Cl at the Σ3(112)[1-10] symmetric tilt GB in fcc Ir, substituting for Ir, 2.76 solute atoms per nm² / PBEsol + Landauer transport (remark: the same calculation in r2SCAN missed its lab check on pure metals' clean boundaries; may not be converged) / ΔRA relative to the clean boundary: 0.116 fΩ m² / RA: 0.679 fΩ m² / mean electron reflection probability: 57.7 % / area-normalised Landauer conductance, G/A: 0.8493 ×10¹⁵ S/m²